Computed values

Task: estimate the PBEsol on HSE06 geometries result for a Na-on-Al substitution in corundum (Al2O3) (charge 0, spin 1, about C1 symmetry, nucleus: Al with 6 O at 1.78 to 2.03 Å, 1.96 Å from the atom with the most spin, mean of 2 alike) (remark: the isotropic part lacks core polarization).
Answer: isotropic ²⁷Al hyperfine coupling a -6.39 MHz and axial ²⁷Al hyperfine coupling b (A∥ = a + 2b) 0.33 MHz

Q: What does r²SCAN on HSE06 geometries give for the Si–vacancy complex (Si_Al–V_N) in AlN (charge -1, spin 1/2, about Cs symmetry, nucleus: Al with 4 N at 1.89 to 1.91 Å, 3.33 Å from the atom with the most spin, mean of 2 alike) (remark: the isotropic part lacks core polarization)?
A: The isotropic ²⁷Al hyperfine coupling a is 18.3 MHz and the axial ²⁷Al hyperfine coupling b (A∥ = a + 2b) is 1.13 MHz.